Computed values

Hf1 Po2 Te3 (space group #63) | rev-vdW-DF2 | formation energy from the elements: -0.38 eV per atom
Al3Zr7N11 (space group P31m) | r²SCAN | formation energy from the elements: -1.75 eV per atom